DFT results

At the SG4 level, 2H-AlAuO₂ (P6₃/mmc, hexagonal) (remark: without LO-TO splitting) shows a highest optical phonon frequency at Γ of 773 1/cm.